Computed values

DFT (r2SCAN) gives Hf2TaVCr8 in P-4m2 an elastic constant C33 of 325.5 GPa, an elastic constant C44 of 92.27 GPa, a Poisson's ratio (Hill average) of 0.334, a longitudinal speed of sound in a polycrystal of 5.791 km/s, a transverse speed of sound in a polycrystal of 2.890 km/s and an elastic Debye temperature of 402.5 K.
hybrid DFT (HSE06) gives CoCN₂ in P6₃/mmc, No. 194 an elastic constant C33 of 608.9 GPa, an elastic constant C44 of 49.01 GPa, a Poisson's ratio (Hill average) of 0.307, a longitudinal speed of sound in a polycrystal of 7.759 km/s, a transverse speed of sound in a polycrystal of 4.091 km/s and an elastic Debye temperature of 658.6 K.
DFT (r2SCAN) predicts that LaPt3B in P4mm has an elastic constant C33 of 253.4 GPa, an elastic constant C44 of 57.66 GPa, a Poisson's ratio (Hill average) of 0.337, a longitudinal speed of sound in a polycrystal of 4.239 km/s, a transverse speed of sound in a polycrystal of 2.105 km/s and an elastic Debye temperature of 274.7 K.
hybrid DFT (HSE06) predicts that In₂Cu₂AgNi in P3m1, No. 156 has an elastic constant C33 of 202.9 GPa, an elastic constant C44 of 25.26 GPa, a Poisson's ratio (Hill average) of 0.364, a longitudinal speed of sound in a polycrystal of 4.008 km/s, a transverse speed of sound in a polycrystal of 1.853 km/s and an elastic Debye temperature of 248.7 K.
DFT (PBEsol) predicts that Lu4ZrAg5 in P4/mmm (on the lattice of Sc4ZrAg5) has an elastic constant C33 of 151.1 GPa, an elastic constant C44 of 61.29 GPa, a Poisson's ratio (Hill average) of 0.365, a longitudinal speed of sound in a polycrystal of 3.982 km/s, a transverse speed of sound in a polycrystal of 1.834 km/s and an elastic Debye temperature of 229.2 K.
hybrid DFT (HSE06) gives PbY₂C in P6₃/mmc, No. 194 an elastic constant C33 of 152.9 GPa, an elastic constant C44 of 44.59 GPa, a Poisson's ratio (Hill average) of 0.232, a longitudinal speed of sound in a polycrystal of 4.546 km/s, a transverse speed of sound in a polycrystal of 2.687 km/s and an elastic Debye temperature of 312.3 K.
DFT (r2SCAN) gives Ca3AsBrCl2 in P4/mmm (on the lattice of Ca3PBrCl2) an elastic constant C33 of 114.5 GPa, an elastic constant C44 of 21.12 GPa, a Poisson's ratio (Hill average) of 0.238, a longitudinal speed of sound in a polycrystal of 5.297 km/s, a transverse speed of sound in a polycrystal of 3.105 km/s and an elastic Debye temperature of 340.9 K.
rVV10 predicts that MoW₃S₆Se₂ in P3m1, No. 156 has an elastic constant C33 of 57.02 GPa, an elastic constant C44 of 14.10 GPa and a Poisson's ratio (Hill average) of 0.235.
DFT (PBEsol) predicts that LaMg₆Ca in P-6m2, No. 187 has an elastic constant C33 of 71.90 GPa, an elastic constant C44 of 12.13 GPa and a Poisson's ratio (Hill average) of 0.411.
rev-vdW-DF2 gives Sc₂MgTe₄ in R-3m, No. 166 an elastic constant C33 of 50.94 GPa, an elastic constant C44 of 15.72 GPa, a Poisson's ratio (Hill average) of 0.235, a longitudinal speed of sound in a polycrystal of 3.461 km/s, a transverse speed of sound in a polycrystal of 2.038 km/s and an elastic Debye temperature of 219.6 K.
DFT (PBEsol) gives Al₂Cr₃MoC₂ in P3m1, No. 156 an elastic constant C33 of 373.5 GPa, an elastic constant C44 of 144.4 GPa, a Poisson's ratio (Hill average) of 0.220, a longitudinal speed of sound in a polycrystal of 8.046 km/s, a transverse speed of sound in a polycrystal of 4.819 km/s and an elastic Debye temperature of 705.7 K.
DFT (r2SCAN) gives Al₄Nb₂Y in I4/mmm, No. 139 an elastic constant C33 of 210.4 GPa, an elastic constant C44 of 82.87 GPa, a Poisson's ratio (Hill average) of 0.219, a longitudinal speed of sound in a polycrystal of 6.846 km/s, a transverse speed of sound in a polycrystal of 4.104 km/s and an elastic Debye temperature of 510.8 K.
DFT (PBEsol) gives TaNb2W4Ti in R-3m an elastic constant C33 of 329.8 GPa, an elastic constant C44 of 90.29 GPa, a Poisson's ratio (Hill average) of 0.351, a longitudinal speed of sound in a polycrystal of 4.851 km/s, a transverse speed of sound in a polycrystal of 2.322 km/s and an elastic Debye temperature of 306.9 K.
DFT (PBEsol) gives Co₂RuW₂Si₄ in P3m1, No. 156 an elastic constant C33 of 369.7 GPa, an elastic constant C44 of 79.50 GPa, a Poisson's ratio (Hill average) of 0.319, a longitudinal speed of sound in a polycrystal of 6.093 km/s, a transverse speed of sound in a polycrystal of 3.142 km/s and an elastic Debye temperature of 431.6 K.
DFT (r2SCAN) predicts that PbNi₆Ti in P4/mmm, No. 123 has an elastic constant C33 of 253.1 GPa, an elastic constant C44 of 99.69 GPa, a Poisson's ratio (Hill average) of 0.305, a longitudinal speed of sound in a polycrystal of 5.370 km/s, a transverse speed of sound in a polycrystal of 2.845 km/s and an elastic Debye temperature of 409.5 K.
DFT (r2SCAN) gives Ag2Cu7 in P-31m an elastic constant C33 of 232.2 GPa, an elastic constant C44 of 46.00 GPa, a Poisson's ratio (Hill average) of 0.357, a longitudinal speed of sound in a polycrystal of 4.622 km/s, a transverse speed of sound in a polycrystal of 2.178 km/s and an elastic Debye temperature of 311.4 K.